formula, case, method, remark, result
gaseous GeH3(NHtBu), name: (tert-butylamino)germane, ωB97X-D3(BJ), -, distance from the Ge centre to the nearest ligand H atom 1.537 angstrom; center-to-ligand d_max(Ge–H) 1.547 angstrom; Ge–N distance 1.837 angstrom; smallest H–Ge–H bond angle 108 degrees; largest H–Ge–H bond angle 110 degrees; smallest H–Ge–N bond angle 105 degrees
gaseous GeH3F⁻, "doublet, anion of: fluorogermane", ωB97X-D3(BJ), the ion is at best metastable, distance from the Ge centre to the nearest ligand H atom 1.568 angstrom; center-to-ligand d_max(Ge–H) 1.666 angstrom; Ge–F distance 1.946 angstrom; smallest F–Ge–H bond angle 94 degrees; largest F–Ge–H bond angle 161 degrees; smallest H–Ge–H bond angle 98 degrees
gaseous GeH2I2⁺, "doublet, rearranged, cation of: diiodogermane", ωB97X-D3(BJ), -, closest Ge-H distance 1.515 angstrom; closest Ge-I distance 2.509 angstrom
gaseous GeH3(NiPr2), name: (diisopropylamino)germane, ωB97X-D3(BJ), -, distance from the Ge centre to the nearest ligand H atom 1.537 angstrom; center-to-ligand d_max(Ge–H) 1.549 angstrom; Ge–N distance 1.831 angstrom; smallest H–Ge–H bond angle 108 degrees; largest H–Ge–H bond angle 111 degrees; smallest H–Ge–N bond angle 107 degrees
gaseous GeH3(NHMe), name: (methylamino)germane, ωB97X-D3(BJ), -, distance from the Ge centre to the nearest ligand H atom 1.534 angstrom; center-to-ligand d_max(Ge–H) 1.546 angstrom; Ge–N distance 1.838 angstrom; smallest H–Ge–H bond angle 108 degrees; largest H–Ge–H bond angle 111 degrees; smallest H–Ge–N bond angle 107 degrees
gaseous GeH2(thf), thf: tetrahydrofuran, PBE0-D3(BJ), -, "shortest Ge-H distance, centre to ligand 1.591 angstrom; d_max(Ge-H), center to ligand 1.601 angstrom; central-atom-to-ligand Ge-O distance 2.141 angstrom; intrinsic atomic orbital charge on the central Ge 0.06 e; net atomic charge of the central germanium atom by Bader partitioning 0.80 e"
gaseous GeH2(OH2)⁻, "doublet, in loosely held pieces, anion of: aquadihydridogermanium", ωB97X-D3(BJ), -, closest Ge-H distance 1.624 angstrom; Ge–O distance 3.733 angstrom
gaseous GeH2⁺, "doublet, in loosely held pieces, cation of: germylene", ωB97X-D3(BJ), -, closest Ge-H distance 2.189 angstrom; θ_H-Ge-H 20 degrees